First-principles data

AlSb by DFT (r2SCAN) -> powder d 53.4 pm/V, largest d with pump and harmonic polarised alike 73.0 pm/V, refractive index 3.186, Miller ratio 0.070 pm/V; vs experiment: refractive index = 3.1 (at 10000 nm, 300 K, transmission and reflectance)
CaTaNbO6 (#163), n-type carriers by HSE06 + SOC -> highest power factor over relaxation time (300 K) 8.8 ×10¹⁰ W/(m K² s), highest power factor over relaxation time (600 K) 12 ×10¹⁰ W/(m K² s), highest power factor over relaxation time (900 K) 14 ×10¹⁰ W/(m K² s)
NdSbO4 (#14) by DFT (r2SCAN) -> mean phonon frequency (Nd) 141 cm-1, mean phonon frequency (Sb) 240 cm-1, mean phonon frequency (O) 440 cm-1
La8As3SeS4 (R-3m) by DFT (r2SCAN) -> plasma energy 3.8 eV, root mean square Fermi speed 0.59 ×10⁶ m/s, coupling weighted logarithmic mean phonon energy 15 meV, coupling weighted root mean square phonon energy 18 meV, lambda times mean square phonon energy 93 meV², phonon energy below which half of lambda lies 14 meV
LaMgAg (#189) by DFT (r2SCAN) -> superconducting gap 0.33 meV, gap spread 22 %, London penetration depth 81 nm, coherence length 120 nm, Sommerfeld coefficient with phonon enhancement 12 mJ/(K² mol of formula units), states of both spins at Fermi level 1.05 per eV per atom
BaYAgTe2Se (#63), absolute temperature 600 K by r2SCAN+rVV10 -> frequency below which heat is carried in 100 nm grains (50%) 37 cm-1, frequency below which heat is carried in 100 nm grains (90%) 95 cm-1
PtSe2 (#166) by r2SCAN + SOC (remark: The undoped crystal's own electrons and holes change the coefficient by 10 μV/K or more up to 10¹⁹ per cm³ at 300 K, up to 10²⁰ at 600 K and up to 10²⁰ at 900 K, and the second set's often at heavier doping and lower temperature too. Those values, of which some even have their sign reversed, hang on the gap, and on giving electrons and holes the same relaxation time. r2SCAN usually makes a gap too narrow. HSE06 gives these bands a gap of 0.46 eV) -> undoped Seebeck coefficient (a, 300 K) -339 μV/K, undoped Seebeck coefficient (a, 600 K) -183 μV/K, undoped Seebeck coefficient (a, 900 K) -134 μV/K, undoped Seebeck coefficient (c, 300 K) -84 μV/K, undoped Seebeck coefficient (c, 600 K) -108 μV/K, undoped Seebeck coefficient (c, 900 K) -124 μV/K
WO3 (#204) by DFT (r2SCAN) (remark: has imaginary modes) -> electronic permittivity 7.99, refractive index 2.83, birefringence 0.000, reflectance below the gap 0.228, electronic polarisability 8.73 Å³ per formula unit, highest polar longitudinal frequency 913 cm-1; vs experiment: WO3 (P21/c): electronic permittivity = 5 (300 K), refractive index = 2.5 (single crystal, 298 K, mean of principal indices, modified Chaulnes method), size of the birefringence = 0.42 (single crystal, 298 K, maximum birefringence, modified Chaulnes method)
Al4SbAs3 (P-43m), holes by HSE06 + SOC -> highest power factor over relaxation time (300 K) 7.1 ×10¹⁰ W/(m K² s), highest power factor over relaxation time (600 K) 28 ×10¹⁰ W/(m K² s), highest power factor over relaxation time (900 K) 58 ×10¹⁰ W/(m K² s)
MgHg2Se2S (#36) by r2SCAN+rVV10 and r2SCAN -> largest longitudinal e 0.37 C/m², largest longitudinal d 10.2 pC/N, largest shear d 24.6 pC/N, size of hydrostatic d 0.7 pC/N, largest longitudinal g 79.3 mV m/N, largest thickness coupling k2 1.1 %
MgS (R3m), at 300 K by DFT (r2SCAN) -> lattice thermal conductivity 33 W/(m K), isotopically pure lattice thermal conductivity 35 W/(m K), lattice thermal conductivity in 100 nm grains 17 W/(m K), lattice thermal diffusivity 21 mm²/s, isochoric heat capacity 1.60 MJ/(m³ K), heat capacity weighted anharmonic linewidth percent of frequency 0.63
Ba2Cu2HfSe5 (C2/m) by r2SCAN + SOC (remark: The undoped crystal's own electrons and holes change the coefficient by 10 μV/K or more up to 10¹⁸ per cm³ at 300 K, up to 10¹⁹ at 600 K and up to 10²⁰ at 900 K, and the second set's often at heavier doping and lower temperature too. Those values, of which some even have their sign reversed, hang on the gap, and on giving electrons and holes the same relaxation time. r2SCAN usually makes a gap too narrow. HSE06 gives these bands a gap of 0.67 eV) -> undoped Seebeck coefficient (best conducting, 300 K) -134 μV/K, undoped Seebeck coefficient (best conducting, 600 K) -167 μV/K, undoped Seebeck coefficient (best conducting, 900 K) -167 μV/K, undoped Seebeck coefficient (second, 300 K) -135 μV/K, undoped Seebeck coefficient (second, 600 K) 15 μV/K, undoped Seebeck coefficient (second, 900 K) 110 μV/K